[r2SCAN+rVV10 with HSE06 band edges] monolayer HfSe2 stacked on monolayer MoTeS: conduction band step from MoTeS to HfSe2 = -0.0152 eV
[r2SCAN+rVV10 with HSE06 band edges] PtO2 on HfSe3: conduction band step from HfSe3 to PtO2 = 0.0163 eV
[r2SCAN+rVV10 with HSE06 band edges] monolayer HfSe2 stacked on monolayer MoSSe: conduction band step from MoSSe to HfSe2 = -1.07 eV
[r2SCAN+rVV10 with HSE06 band edges] monolayer MoSe2 stacked on monolayer PtTeSe: conduction band step from PtTeSe to MoSe2 = 0.624 eV
[r2SCAN+rVV10 with HSE06 band edges] monolayer CdI2 stacked on monolayer HfNCl: conduction band step from HfNCl to CdI2 = 0.571 eV
[r2SCAN+rVV10 with HSE06 band edges] CdBr2 on CdI2: conduction band step from CdI2 to CdBr2 = -0.0274 eV
[r2SCAN+rVV10 with HSE06 band edges] MoSeS on Mo0.75W0.25S2: conduction band step from Mo0.75W0.25S2 to MoSeS = -0.257 eV
[r2SCAN+rVV10 with HSE06 band edges] monolayer AlOCl stacked on monolayer GeS: conduction band step from GeS to AlOCl = 1.72 eV
[r2SCAN+rVV10 with HSE06 band edges] monolayer LaOBr stacked on monolayer PtSTe: conduction band step from PtSTe to LaOBr = 1.32 eV
[r2SCAN+rVV10 with HSE06 band edges] Mg(OH)2 on InSe: conduction band step from InSe to Mg(OH)2 = 3.10 eV
[r2SCAN+rVV10 with HSE06 band edges] monolayer MoTe2 stacked on monolayer ZrS2 (remark: unreliable, as it has next to no gap): conduction band step from ZrS2 to MoTe2 = 1.12 eV
[r2SCAN+rVV10 with HSE06 band edges] monolayer SnS2 stacked on monolayer GaGeTe (remark: unreliable, as it has next to no gap): conduction band step from GaGeTe to SnS2 = -1.17 eV
[r2SCAN+rVV10 with HSE06 band edges] monolayer BiI3 stacked on monolayer GeSe: conduction band step from GeSe to BiI3 = -1.44 eV
[r2SCAN+rVV10 with HSE06 band edges] monolayer PtTeS stacked on monolayer WS2: conduction band step from WS2 to PtTeS = -1.41 eV
[r2SCAN+rVV10 with HSE06 band edges] monolayer GaTe stacked on monolayer PtSe2: conduction band step from PtSe2 to GaTe = 0.510 eV
[r2SCAN+rVV10 with HSE06 band edges] ZrSeS on SnSe (remark: unreliable, as it has next to no gap): conduction band step from SnSe to ZrSeS = -1.25 eV